TlVBr$_{6}$ (space group F$\bar{4}$3m, No. 216) by rSCAN => formation energy -0.93 eV per atom
Li$_{3}$CuCl$_{6}$ (space group R3, No. 146) by PBEsol => formation energy -1.23 eV per atom
Ba4SnH10 (space group I4/m) by HSE06 => formation energy -0.29 eV per atom
C$_{6}$F$_{4}$I$_{2}$ (space group P2$_{1}$/c, No. 14) by r2SCAN+D3(BJ)-ATM => formation energy -0.60 eV per atom
Y$_{4}$ScP$_{5}$ (space group I4/m, No. 87) by PET-OMat-S (machine-learned potential) => formation energy -1.61 eV per atom
CuTePSe (space group R3m, No. 160) by r2SCAN => formation energy 0.08 eV per atom
TiIrCoPt (space group F-43m) by r2SCAN+rVV10 (remark: doubtful: it includes the strain energy of another functional's geometry) => formation energy -0.32 eV per atom
HfNi$_{2}$Al$_{5}$ (space group I4/mmm, No. 139) by r2SCAN => formation energy -0.59 eV per atom
BaAsTe$_{2}$F (space group C2/m, No. 12) by rVV10 => formation energy -1.53 eV per atom
Pb$_{7}$In$_{3}$O$_{2}$ (space group Cmmm, No. 65) by mBEEF (remark: doubtful: it includes the strain energy of another functional's geometry) => formation energy -0.21 eV per atom
NpGa$_{2}$ (space group Fd$\bar{3}$m, No. 227) by LDA => formation energy 0.02 eV per atom
Ga$_{4}$NP$_{2}$Sb (space group Pmm2, No. 25) by PET-MAD-S 1.6 (machine-learned potential) => formation energy -0.23 eV per atom
TlAsP$_{2}$Te$_{6}$ (space group P2$_{1}$, No. 4) by PBEsol => formation energy 0.06 eV per atom
TiMnPd$_{6}$ (space group P4/mmm, No. 123) by LDA => formation energy -0.42 eV per atom
Sc$_{5}$Ni (space group P6$_{3}$/mmc, No. 194) by PBEsol => formation energy 0.00 eV per atom
Co$_{2}$Sn$_{3}$ (space group P6$_{3}$/mmc, No. 194) by SCAN (remark: doubtful: it includes the strain energy of another functional's geometry) => formation energy 0.06 eV per atom